Simulation summary

We ran DFT-LDA on a neutral yttrium monovacancy in CaCu5-type YCu5 (36-atom cell) and found that its density of states within about 0.4 eV of the Fermi level is 0.484 states/eV per atom. When antimony substituting for selenium (next to 3 Nb) in trigonal NbWS2Se2 (space group P3m1, #156) (12.5% Sb) is calculated with PBE+D3(BJ), the density of states within about 0.4 eV of the Fermi level is 0.341 states/eV per atom. When boron substituting for carbon (site 1 of 2) in monoclinic HfZr4C2N3 (space group Cm, #8) (1 in 6) is calculated with DFT (PBE) (remark: doubtful: the average over energy may be far from the value at the Fermi level itself, and can even change the other way), the density of states within about 0.4 eV of the Fermi level is 0.251 states/eV per atom. We ran DFT-LDA on orthorhombic TiGeSi (space group F222, #22) and found that its density of states within about 0.4 eV of the Fermi level is 0.361 states/eV per atom. We ran DFT (PBEsol) on cubic Zr3Ag (space group Pm-3m, #221) and found that its density of states within about 0.4 eV of the Fermi level is 1.218 states/eV per atom. We ran DFT (PBEsol) on a neutral F vacancy in RbAgF3 (space group Pm-3m) (35-atom cell) and found that its density of states within about 0.4 eV of the Fermi level is 0.258 states/eV per atom. We ran WC on manganese substituting for copper (next to 2 Ag, 6 Cu and 4 Pt) in orthorhombic PtAgCu2 (space group Pmm2, #25) (25% Mn) and found that its density of states within about 0.4 eV of the Fermi level is 0.374 states/eV per atom, its spin polarisation near the Fermi level is -4.91 %, its net spin moment of the cell is 4.29 μB and its largest spin moment on one atom is 3.818 μB. We ran r2SCAN meta-GGA on a neutral carbon monovacancy in tetragonal TiNbCN (space group P4/mmm, #123) (32-atom cell) and found that its density of states within about 0.4 eV of the Fermi level is 0.399 states/eV per atom.